Experiment gives NaCl (Fm-3m) a band gap of 9.0 eV (approximate, optical absorption). GW (G₀W₀@PBE) predicts that table salt (space group F-43m) has a computed E_g of 8.0 eV. DFT (PBE) predicts that CoPt₂NiSi₄ (space group Pm) (+1.5% (001) biaxial strain) has a V/N of 14 Å3/atom.